Computed values

crystal; space group; case; functional; remark; result
Cd3ZnS3Te; P3m1; +1.5% (0001) biaxial strain; DFT-LDA; -; "strain energy per atom 3.227 meV atom⁻¹; average in-plane stress (tensile positive) 1.355 GPa"
BaCu2O2; I4_1/amd; [100]–[001] shear strain: +4.5%; r2SCAN+D3(BJ); -; "strain energy per atom 1.881 meV atom⁻¹; τ 0.827 GPa"
Ti8NbVCo2; I4/mmm; +1% (001) biaxial strain; DFT (PBEsol); doubtful; strain energy per atom 1.552 meV atom⁻¹
YCu4Zn2; I4/mmm; +2.25% (001) biaxial strain, out-of-plane dimension fixed; DFT (PBEsol); doubtful: two programs disagree under PBEsol; strain energy per atom 11.78 meV atom⁻¹
Bi2Sb2SSeTe4; Cm; -2% strain applied along the [001] axis; rVV10; -; "strain energy per atom 2.040 meV atom⁻¹; uniaxial tensile stress (negative in compression) -1.001 GPa"
InGa3As4; Pmm2; +1% (010) biaxial strain, out-of-plane dimension fixed; DFT (PBEsol); -; "strain energy per atom 2.209 meV atom⁻¹; average in-plane stress (tensile positive) 1.393 GPa"
CaHOF; R3m; -0.8% (0001) biaxial strain; WC; -; "strain energy per atom 0.742 meV atom⁻¹; average in-plane stress (tensile positive) -1.050 GPa"
SrCaHf2N4; P4mm; +0.8% (001) biaxial strain; PET-OMAD-S (machine-learned potential); -; "strain energy per atom 1.247 meV atom⁻¹; average in-plane stress (tensile positive) 1.578 GPa"
Cu2CdSiSTe2Se; Cm; +1.2% shear strain between [100] and [010]; DFT (PBEsol); -; "strain energy per atom 0.159 meV atom⁻¹; τ 0.180 GPa"
rhombohedral BiAlO3; R3c; +2.4% biaxial strain in the (11-20) plane, other dimensions held; optB88-vdW; -; "strain energy per atom 11.38 meV atom⁻¹; average in-plane stress (tensile positive) 6.167 GPa"
chalcostibite copper antimony disulfide; Pnma; -1% strain applied along the [001] axis; r2SCAN+rVV10; -; "strain energy per atom 0.404 meV atom⁻¹; uniaxial tensile stress (negative in compression) -0.633 GPa"
In2Ga6Se7S; P3m1; +1% (0001) biaxial strain, out-of-plane dimension fixed; PET-MAD-S 1.6+D3(BJ) (machine-learned potential); -; "strain energy per atom 1.807 meV atom⁻¹; average in-plane stress (tensile positive) 1.122 GPa"
HfPtS4; P-3m1; +1% (0001) biaxial strain; rVV10; -; "strain energy per atom 2.292 meV atom⁻¹; average in-plane stress (tensile positive) 1.762 GPa"
Y6WO12; R-3; +3% (11-20) biaxial strain; PET-MAD-S 1.6 (machine-learned potential); -; "strain energy per atom 17.73 meV atom⁻¹; average in-plane stress (tensile positive) 6.736 GPa"
AlSiTe3; C2/m; +1.5% (001) biaxial strain; rVV10; -; "strain energy per atom 4.484 meV atom⁻¹; average in-plane stress (tensile positive) 1.547 GPa"
MgMoN2; P6_3/mmc; -4.5% (10-10) biaxial strain; AM05; -; "strain energy per atom 77.25 meV atom⁻¹; average in-plane stress (tensile positive) -30.76 GPa"
Hg2Mg4SeTe5; P3m1; under uniaxial strain of +1.6% in the [11-20] direction, other dimensions fixed; DFT (PBEsol); -; "strain energy per atom 1.373 meV atom⁻¹; uniaxial tensile stress (negative in compression) 0.844 GPa"
Ag2HgGeS3Te; Cm; -1.5% (001) biaxial strain; DFT (PBEsol); -; "strain energy per atom 1.598 meV atom⁻¹; average in-plane stress (tensile positive) -0.720 GPa"
Sn3S2Se4; P-3m1; +4.5% (0001) biaxial strain, out-of-plane dimension fixed; PET-OMAD-S+D3(BJ) (machine-learned potential); doubtful: it relaxed to a cell whose proportions differ from the given one's by over 8%; "strain energy per atom 39.60 meV atom⁻¹; average in-plane stress (tensile positive) 5.630 GPa"
germanium-III; -; -1.5% (001) biaxial strain; DFT (r2SCAN); -; "strain energy per atom 5.225 meV atom⁻¹; average in-plane stress (tensile positive) -2.740 GPa"
GaAl2P3; P3m1; -2.4% uniaxial strain along [0001], other dimensions held; GFN1-xTB (tight binding); -; "strain energy per atom 5.182 meV atom⁻¹; uniaxial tensile stress (negative in compression) -3.349 GPa"
HfZrO; P3m1; [0001]–[1-100] shear strain: +2.4%; MACE-MPA-0 (machine-learned potential); -; "strain energy per atom 2.146 meV atom⁻¹; τ 1.794 GPa"
SrClBr; R-3m; +1% (11-20) biaxial strain; PET-MAD-S 1.6 (machine-learned potential); -; "strain energy per atom 0.859 meV atom⁻¹; average in-plane stress (tensile positive) 0.442 GPa"
Cu2ZnSiSSe3; Cm; +1.6% (001) biaxial strain, out-of-plane dimension fixed; DFT (r2SCAN); -; "strain energy per atom 5.180 meV atom⁻¹; average in-plane stress (tensile positive) 2.460 GPa"